| compound | case | theory | remark | ¹³C Fermi contact term a [MHz] | dipolar ¹³C hyperfine coupling constant T (A∥ = a_iso + 2T) [MHz] | net unpaired spin inside the atomic Voronoi polyhedron [electrons] |
|---|---|---|---|---|---|---|
| 3C-SiC | N-vacancy pair (NC–VSi), 3C polytype, charge 0, spin 3/2, about C3v symmetry, nucleus: C with 3 Si at 1.84 Å, with the most spin, mean of 3 alike | PBEsol on HSE06 geometries | a state with opposed spins is lower; not HSE06's ground state | 28.8 | 18.8 | 0.674 |